Calculated properties

| crystal | system | method | remark | lower limit of log10(uptake rate on TiN(100) / uptake rate on Si₃N₄) at 150 °C | lower limit of log10(uptake rate on TiN(100) / uptake rate on Si₃N₄) at 250 °C | lower limit of log10(uptake rate on TiN(100) / uptake rate on Si₃N₄) at 350 °C | upper estimate of the log10 relative uptake rate, TiN (100) versus Si₃N₄, at 150 °C | upper estimate of the log10 relative uptake rate, TiN (100) versus Si₃N₄, at 250 °C | upper estimate of the log10 relative uptake rate, TiN (100) versus Si₃N₄, at 350 °C |
|---|---|---|---|---|---|---|---|---|---|
| clean TiN(100) vs. amorphous Si₃N₄ (4.3 NH₂/nm², 4.3 NH/nm²) | initial uptake of tricarbonyl(2,3-dimethylbutadiene)ruthenium after the inhibitor bis(dimethylamino)dimethylsilane (100 Pa; a full layer wherever it stays), under 10 Pa of precursor | transition-state theory on rev-vdW-DF2//r2SCAN+rVV10 (no better than guessing on published processes) | this method missed its lab check on sticking probabilities; first steps on ideal surfaces, not a film's selectivity; one patch of a glass that a learned potential made; the limits are for a further step that takes 1 s or no time; the slab has a lower form; this approach missed its lab check on selectivity; uptake on TiN(100) is rough | 15.7 | 12.1 | 9.7 | 17.1 | 13.4 | 10.9 |